Simulation summary

## Fe 4-mer on monolayer hexagonal BN, lowest heaped or upright form
r²SCAN+rVV10 results
shortest Fe-Fe distance within the cluster: 2.28 Å
shortest distance to a surface N atom: 2.41 Å
net Bader charge on the cluster: 0.12 e
net Hirshfeld spin moment on the cluster: 13.8 μB
adhesion energy against the free cluster frozen in this shape (positive if bound): 0.85 eV

## 5-atom iron nucleus on α-cristobalite SiO2(101) bearing 4.9 single (non-geminal) silanols per nm², lowest heaped or upright form
r²SCAN+rVV10 results
shortest Fe-Fe distance within the cluster: 2.32 Å
shortest distance to a surface O atom: 2.09 Å
net Bader charge on the cluster: 0.21 e
net Hirshfeld spin moment on the cluster: 15.9 μB
adhesion energy against the free cluster frozen in this shape (positive if bound): 1.51 eV

## 6-atom Fe nucleus on an Ir(111) substrate, lowest heaped or upright form
r²SCAN+rVV10 results
shortest Fe-Fe distance within the cluster: 2.40 Å
shortest distance to a surface Ir atom: 2.41 Å
net Bader charge on the cluster: 2.23 e
net Hirshfeld spin moment on the cluster: 19.6 μB
adhesion energy against the free cluster frozen in this shape (positive if bound): 15.53 eV

## Fe_6/ML-MoSe2 (ML = monolayer), lowest heaped or upright form
r²SCAN+rVV10 results
shortest Fe-Fe distance within the cluster: 2.30 Å
shortest distance to a surface Se atom: 2.34 Å
net Bader charge on the cluster: 1.09 e
net Hirshfeld spin moment on the cluster: 18.2 μB
adhesion energy against the free cluster frozen in this shape (positive if bound): 2.74 eV

## adsorbed iron cluster of 4 atoms on the clean W-terminated WC(0001) surface, lowest flat-lying form
r²SCAN+rVV10 results
shortest Fe-Fe distance within the cluster: 2.64 Å
shortest distance to a surface W atom: 2.46 Å
net Bader charge on the cluster: -0.30 e
net Hirshfeld spin moment on the cluster: 11.9 μB
adhesion energy against the free cluster frozen in this shape (positive if bound): 12.64 eV